{"formula": "amorphous oxide with a metal composition of In:Ga:Zn = 1:2:1", "case": "O atom (bonded to 2 Ga and 1 Zn; to 3 Ga and 1 Zn without the defect; 3.03 Å from the defect) at an O vacancy holding one H (charge +1; as H on metal; the missing O was bonded to 2 Ga and 1 Zn; nearest metals Ga at 1.6 Å, Zn at 2.6 Å, Ga at 2.7 Å, Ga at 2.9 Å and Ga at 3.1 Å)", "xc": "DFT (r2SCAN)", "remark": "not checked against measurements; a learned potential made the glass; without the cell's charged background, about 0.2 eV higher per unit of positive charge; with the core hole its sign may differ", "initial-state O 1s core-level binding energy shift relative to the O average in the defect-free film [eV]": 0.29, "initial-state O 1s core-level binding energy shift relative to the same atom in the defect-free structure [eV]": -0.29}
{"formula": "beta-silicon nitride", "case": "rhenium substitutional on silicon (ReSi), charge +2, spin 1/2, about Cs symmetry, nucleus: Si with 4 N at 1.70 to 1.80 Å, 3.09 Å from the atom with the most spin, mean of 2 alike", "xc": "DD-PBE0 on HSE06 geometries", "remark": "the isotropic part lacks core polarization", "isotropic hyperfine interaction with the ²⁹Si nucleus [MHz]": -24.2, "A_dip(²⁹Si) (A∥ = A_iso + 2A_dip) [MHz]": -1.86}
{"formula": "bare Si₀.₅Ge₀.₅(100) slab with surface dimers buckled in a p(2 × 2) pattern", "case": "C atom (in C2H5; bonded to 2 H and C, and to Si of the surface) of reacted GaEt3 (split into C4H10Ga (on Ge) and C2H5 (on Si)), coverage 0.82 per nm²", "xc": "r2SCAN+rVV10", "remark": "one random arrangement of the alloy; other products may be lower", "C–H bond length [angstrom]": 1.10, "length of the C–C bond [angstrom]": 1.53, "adsorbate–surface C–Si bond length [angstrom]": 1.89, "vertical offset Δz from the highest non-H atom of the pre-adsorption surface [angstrom]": 1.4}
{"formula": "Si₃₀C₁₀O₅₅H₃₀ model of organosilicate glass (SiCOH) with a methyl-to-silicon ratio of 1:3", "case": "reaction Si-CH3 + HBr → Si-Br + CH4 of one molecule with one Si-CH3 bond, at one 1.83 Å bond picked as typical, with the attacked Si bonded to 3 O and 1 C, and the leaving C to 3 H and 1 Si at angles of 110°, 110° and 112° to the bond", "xc": "PBE0-D3(BJ) on r2SCAN+rVV10 geometries", "remark": "the same calculation in r2SCAN+rVV10 missed its lab check on reaction energies; the glass is a bond-switching model", "E_products − E_reactants (free molecule and empty glass as reactants, byproduct removed to the gas phase) [eV]": -0.92}
{"formula": "Ti(0001) with adsorbed B₂H₆ and no other surface species or termination layer", "case": "coverage 0.84 per nm², reacted: split into BH2 (on Ti), BH3 (on Ti) and H (on Ti), 3 B-H bonds opened", "xc": "r2SCAN+rVV10", "remark": "the slab's magnetism is unchecked; the slab's magnetism is probably much exaggerated; some Bader basins are ill defined", "QTAIM net charge on the adsorbate's original atoms [e]": -2.76}
{"formula": "2H-WSe2", "sg": "P63/mmc", "case": "Re on W's site next to interstitial H, 2H polytype, at the measured lattice, charge 0, C2v symmetry, local vibrational mode: the highest of 3, an asymmetric W-H-W stretch", "xc": "DFT (r2SCAN)", "harmonic vibrational wavenumber [cm-1]": 1415, "harmonic vibrational frequency of the deuterated defect (H → D) [cm-1]": 1004}
{"formula": "(111) surface of germanium with every outermost atom terminated by a single hydrogen atom", "case": "etch step (*Ge)SiI3 + H(g) → *Ge• + SiHI3(g) (H• breaking the last Si-Ge back bond, from the Si side), 1.25 nm² cell", "xc": "HSE06-D3(BJ)//r2SCAN+rVV10 with a ωB97M-V cluster correction", "remark": "not checked against measurements", "energy of adsorption before reaction (negative = favourable) [eV]": 0.04, "reaction energy ΔEr (free reactants → free products) [eV]": -0.67, "ΔE_rxn from isolated reactants to adsorbed products (before desorption) [eV]": -1.28, "desorption energy E_des of the volatile product [eV]": 0.61}
{"formula": "non-crystalline In-Ga oxide of metal composition In:Ga = 1:2", "case": "O atom (bonded to 3 Ga; 3.24 Å from the defect) at an O vacancy with one H 2.3 Å away (charge -1; as H on metal; the missing O was bonded to 1 In and 3 Ga; the metals nearest to the vacant site are Ga at 1.6 Å, Ga at 1.7 Å, Ga at 2.3 Å, In at 2.7 Å and Ga at 3.3 Å)", "xc": "DFT (r2SCAN)", "remark": "not checked against measurements; a learned potential made the glass; metals trap two of the electrons, and in HSE06 such forms are almost never as stable as charge +1; without the cell's charged background, about 0.2 eV higher per unit of positive charge; with the core hole its sign may differ", "initial-state O 1s core-level binding energy shift relative to the O average in the defect-free film [eV]": 0.26, "initial-state O 1s core-level binding energy shift relative to the same atom in the defect-free structure [eV]": 0.04}
{"formula": "a single Mn adatom on Re(0001)", "xc": "r2SCAN+rVV10", "adatom–Re bond length (shortest) at the lowest-barrier diffusion transition state [angstrom]": 2.55, "adatom z coordinate at the saddle point of the easiest hop, with the clean surface's topmost atom at z = 0 [angstrom]": 2.12, "q_Bader at the saddle point of the easiest hop [e]": 0.52, "absolute Hirshfeld spin moment of the adatom at the saddle point of the easiest hop [Bohr magnetons]": 4.51}
{"formula": "amorphous In-Zn oxide (In:Zn = 1:2)", "case": "O atom (bonded to 4 Zn; 2.85 Å from the defect) at an O vacancy holding one H (charge +1; as H on metal; the missing O was bonded to 3 In and 2 Zn; nearest metals Zn at 1.9 Å, In at 2.1 Å, In at 2.5 Å, In at 2.7 Å and Zn at 2.7 Å)", "xc": "HSE06 on r2SCAN geometries", "remark": "such values missed their lab check; a learned potential made the glass", "¹⁷O quadrupolar coupling constant C_Q [MHz]": 1.70}
{"formula": "C", "sg": "Fd-3m", "case": "interstitial O at the Lomer edge dislocation, Burgers vector 1/2⟨110⟩, line along ⟨110⟩, glide plane (001), core structure: 5/7 ring, one defect per 10.1 Å of line", "xc": "dielectric-dependent r2SCAN hybrid on r2SCAN geometries", "remark": "the same calculation in r2SCAN missed its lab check in Si; the crystal between the cell's cores is strongly sheared", "defect–dislocation binding energy for q = 0, positive for attraction [eV]": 7.95}
{"formula": "C vacancy near the interface of SiO₂ on the polar faces of 4H-SiC (model 3)", "case": "0.7 Å into the 4H-SiC from interface 2, the C face, (000-1), of 4H-SiC against SiO2, at a site bonded to 4 Si", "xc": "hybrid DFT (HSE06)", "remark": "one site in one model; the defect moves or rebonds away from this site", "total spin moment in charge state 0 [Bohr magnetons]": 0.00, "closest Si–Si distance across the vacancy at charge 0 [angstrom]": 3.09}
{"formula": "noncentrosymmetric orthorhombic Pca2₁ polymorph of Hf₀.₅Zr₀.₅O₂", "case": "(101) film at -1% biaxial strain, one quasi-random Hf16Zr16O64 cell, uniform polarization reversal through the tetragonal structure", "xc": "DFT (r2SCAN)", "remark": "not checked against measurements", "transition-state energy for polarization switching, relative to the initial polar state [meV per formula unit]": 65.1, "switched charge density along c divided by two (Ps) [μC cm⁻²]": 54.3}
{"formula": "reaction of Si(CH₃)(OH)₃ with H₂O to form Si(OH)₄ and CH₄ in the gas phase", "xc": "PBE0-D3(BJ)//ωB97X-D3(BJ)", "heat of reaction ΔH at 298 K [kJ mol⁻¹]": -107.0}
{"formula": "W-O bond breaking by H2O in the water-solvated WO₂(OH)-OWO₂OH cluster model of WO₃", "case": "6 further explicit waters, in pure water, hydrolysis", "xc": "r2SCAN-D4/SMD//B3LYP-D4", "remark": "this method missed its lab check; the metal has fewer neighbors than in many solids, so may react far more easily than its film; the metal may hold too few waters; ωB97M-V's barriers on metals are below measured ones; forms with a further bridge, which can be much lower, were left out", "ΔG‡ at 25 °C (maximum rise in G from the reactants or any prior minimum) [kJ mol⁻¹]": 50.8, "log10 of the pseudo-first-order Eyring rate constant per bond in s⁻¹ at 25 °C in pure water": 3.9}
{"formula": "the aqueous cleavage of the Si-N bond of Si(OH)3-NHSiH3 (a cluster model of silicon nitride) by OH⁻", "case": "2 further explicit waters, etchant at 1 mol/L, associative path", "xc": "ωB97M-V/C-PCM//B3LYP-D4", "remark": "this method missed its lab check; ωB97M-V's Si-N barriers are far below those from measured etch rates", "ΔG‡ at 25 °C (maximum rise in G from the reactants or any prior minimum) [kJ mol⁻¹]": 53.7, "decadic logarithm of the Eyring–Polanyi rate per bond in s⁻¹ at 25 °C with etchant at 1 mol dm⁻³": 3.4}
{"formula": "clean InAs(001) β2(2×4)", "case": "reaction H2S(g) → SH* + H* (dissociative adsorption) at the two atoms of one dimer (bare As and bare As), the dimer is a top one, 2.96 nm² cell", "xc": "transition-state theory on rev-vdW-DF2//r2SCAN+rVV10", "remark": "r2SCAN+rVV10 missed its lab check on barriers; the saddle may be that of another motion", "log10 r (r in s⁻¹ per free site), from the gas phase at 1 Torr and 400 °C": -2.1, "log10 r (r in s⁻¹ per free site), from the gas phase at 1 Torr and 550 °C": -1.3, "log10 r (r in s⁻¹ per free site), from the gas phase at 1 Torr and 700 °C": -0.7, "log k (base 10, s⁻¹) relative to an intermediate as the starting state, T = 400 °C": 3.4, "log k (base 10, s⁻¹) relative to an intermediate as the starting state, T = 550 °C": 5.0, "log k (base 10, s⁻¹) relative to an intermediate as the starting state, T = 700 °C": 6.1}
{"formula": "non-crystalline In-Zn oxide of metal composition In:Zn = 1:3", "case": "Zn atom (bonded to 4 O; 2.90 Å from the defect) at interstitial H (charge -1; as a hydroxyl; nearest metals Zn at 2.4 Å, Zn at 2.9 Å, In at 2.9 Å, Zn at 2.9 Å and In at 3.0 Å)", "xc": "HSE06 on r2SCAN geometries", "remark": "such values missed their lab check; a learned potential made the glass; it may ionize in a larger cell; metals trap two of the electrons, and in HSE06 such forms are almost never as stable as charge +1; includes a lasting rearrangement of the glass", "nuclear quadrupole coupling constant C_Q of ⁶⁷Zn [MHz]": 18.5}
{"formula": "aqueous conversion of [Cu(C6H5N3)2(H2O)4]²⁺ (octahedral, doublet, ligand bound by 2 ring N, protonated at ring N ×2) to [Cu(C6H5N3)2(H2O)2]²⁺ (square planar, doublet, ligand bound by 2 ring N, protonated at ring N ×2)", "case": "balanced by liquid water; ligand, in any protonation state: benzotriazole", "xc": "LC-ωPBE-D3(BJ)/SMD//B3LYP-D4 with no outer waters", "remark": "not checked against measurements", "standard Gibbs energy difference (products − reactants) at 25 °C [kJ mol⁻¹]": 7.0}
{"formula": "(0001)-oriented α-Al₂O₃ with its surface hydroxylated to 15.3 bridging OH per nm²", "case": "C atom (in a molecule with no bond to the surface; bonded to 3 H and O) of intact adsorbed SiMe3(OMe), coverage 0.73 per nm²", "xc": "HSE06 ΔSCF on r2SCAN+rVV10 geometries", "remark": "not checked against measurements", "ΔEb C 1s relative to C bonded to 3 H and O in (CH3)3SiOCH3 vapor [eV]": -0.96}
{"formula": "a Si vacancy with added 3 H near the interface of Si3N4 on Si(001)", "case": "3.8 Å into the Si from interface 1", "xc": "hybrid DFT (HSE06)", "remark": "one site in one model; not checked against measurements", "binding energy of 3 H relative to free atoms (positive = bound), in charge state +1 before and after [eV]": 9.05}
{"formula": "elementary step RuF₅* → RuF₄* + F* on RuSi(110) (CsCl structure, Ru/Si termination) precovered with 10.3 F nm⁻²", "case": "0.97 nm² cell", "xc": "harmonic transition-state theory on r2SCAN+rVV10//rev-vdW-DF2", "remark": "the same calculation in rev-vdW-DF2 missed its lab check on clean surfaces' barriers; the layer has a lower arrangement that the search missed; the surface itself rearranges; counts from the reactant's rearranged layer; the top may be too high, as its layer is in a higher form than the reactant's; the search may have missed a lower arrangement of the layer; may include a further rebuilding of the surface; the layer is metastable; any barrier to entering the layer is left out; no saddle was found on the path; may be too fast, as any rise to the separated fragments isn't counted", "log10 γ (reaction probability per gas-phase collision with the surface, no blocking by the layer, 300 °C)": 0.0}
{"formula": "Mg-doped Σ9 (114)[11̄0] symmetric tilt grain boundary of fcc Rh", "case": "one solute atom per 1.23 nm²", "xc": "RPBE", "remark": "only its sign in r2SCAN was checked against measurements; the fracture surfaces are metastable", "effect of solute on work of separation, per solute atom, Rice-Wang (positive = cohesion-enhancing, negative = embrittling), without solute rearrangement to other surface sites [eV]": 0.24}
{"formula": "rupture of the Si–N linkage upon OH⁻ attack on SiF₃–N(SiH₃)₂ (a molecular model of silicon nitride) in aqueous media", "case": "2 further explicit waters, etchant at 1 mol/L, associative path", "xc": "ωB97M-V/C-PCM//B3LYP-D4", "remark": "this method missed its lab check; no saddle was found, so a constrained structure stands in for it; in ωB97M-V/SMD it lies below a neighboring minimum, so is no barrier from that side", "relative Gibbs energy of TS1 (Si-O bond forming and H transfer, 25 °C, separated reactants taken as zero) [kJ mol⁻¹]": 36.9}
{"formula": "gas-phase dissociative ionization e⁻ + ZrCpBr2 → ZrCpBr + Br⁺ + 2 e⁻", "xc": "CCSD(T)//ωB97X-D3(BJ)", "remark": "not checked against measurements", "0 K thermochemical threshold energy [eV]": 16.15}
{"formula": "non-crystalline In-Ga oxide of metal composition In:Ga = 3:1", "case": "O atom (bonded to 2 In and 2 Ga; 3.93 Å from the defect) at an O vacancy holding one H (charge +1; as H on metal; the missing O was bonded to 3 In and 1 Ga; nearest metals Ga at 2.0 Å, In at 2.1 Å, In at 2.2 Å, In at 2.4 Å and In at 3.6 Å)", "xc": "LAK on r2SCAN geometries", "remark": "such values missed their lab check; a learned potential made the glass", "¹⁷O quadrupolar coupling constant C_Q [MHz]": 1.08}
{"formula": "hydroxylated (111)-oriented slab of bixbyite In₂O₃ with 3.4 bridged OH groups per nm²", "case": "F atom (in F5W; bonded to W; F-W 1.84 Å; one of 2 alike) of the adsorbed product of the step O-H* + WF6 → O-WF5* + HF, coverage 0.56 per nm²", "xc": "PBEsol ΔSCF on r2SCAN+rVV10 geometries", "remark": "not checked against measurements; the product may have lower forms; less sure, as electrons probably drifted into a level that the hole pulls down", "F 1s binding energy shift relative to F bonded to W in gas-phase WF₆ [eV]": -2.73}
{"formula": "4H-silicon carbide", "sg": "P6₃mc, #186", "case": "defect pair of a scandium substitutional on silicon and a magnesium substitutional on silicon (ScSi–MgSi), in its lowest form at each charge", "xc": "DFT (r2SCAN)", "remark": "the spin is unsure; not checked against measurements", "relaxation volume ΔV_rel of the -1 charge state, Fermi energy at the valence band edge [Å^3]": 16.5, "trace of the relaxation volume tensor for q = -1, EF at the CBM [Å^3]": 16.2, "linear strain dependence of the formation energy under in-plane biaxial tension on (001), defect charge -1, Fermi level pinned at the valence band edge [meV/%]": -465, "minimum ∂E_form/∂ε over orientations, uniaxial tension along [100] with lateral relaxation, charge state -1, Fermi level at Ev [meV/%]": -203, "strain coefficient of the formation energy (tension positive) for uniaxial loading along [100] with free lateral relaxation, most positive over orientations, charge -1, Fermi level at EV [meV/%]": -153}
{"formula": "amorphous In-Ga-Zn oxide (In:Ga:Zn = 10:1:1)", "case": "metal with a share of the trapped electrons at an O vacancy holding one H (charge -1; with two electrons trapped on metals)", "xc": "HSE06 on r2SCAN geometries", "remark": "such values missed their lab check; a learned potential made the glass; most sites may ionize in a larger cell; some sites aren't minima in HSE06; some sites include a lasting rearrangement of the glass; most sites are probably less stable than at charge +1", "gallium-71 quadrupolar coupling magnitude C_Q averaged across 7 sites where the atom is gallium [MHz]": 21.3, "lowest gallium-71 quadrupolar coupling magnitude C_Q across 7 sites where the atom is gallium [MHz]": 13.1, "largest magnitude of the ⁷¹Ga quadrupole coupling constant C_Q over 7 sites where the metal is Ga [MHz]": 53.3, "SD (1σ) of absolute ⁷¹Ga C_Q values (7 Ga sites) [MHz]": 14.2}
{"formula": "NbOI₂-type monolayer NbOI₂", "case": "at +4% biaxial strain, relaxed from a polar start", "xc": "HSE06 on r2SCAN+rVV10 geometries", "remark": "not checked against measurements", "calculated band gap Eg [eV]": 2.05}
{"formula": "monoclinic hafnium oxide", "sg": "P2₁/c, #14", "case": "defect pair of lithium at an interstitial site and a strontium substitutional on hafnium (Liᵢ–Sr(Hf)), net spin 1 μB at charge +2 and 0 μB at charge +1", "xc": "hybrid DFT (HSE06)", "remark": "the host also self-traps holes; such energies were too low in their lab check", "vertical excitation energy from the VBM to the defect level, initial charge state +2 [eV]": 1.68}
{"formula": "cleavage of the Ge–Ge bond in Ge(OH)F₂-GeH₃ (Ge cluster model) by F⁻ in aqueous solution", "case": "3 further explicit waters, etchant at 1 mol/L, an alternative to the lowest path found, associative path", "xc": "ωB97M-V/C-PCM//B3LYP-D4", "remark": "this method missed its lab check; the vibrations don't confirm a saddle; ωB97M-V's barriers for Ge and SiGe are far above those from measured etch rates", "ΔG‡ at 25 °C (maximum rise in G from the reactants or any prior minimum) [kJ mol⁻¹]": 128.5}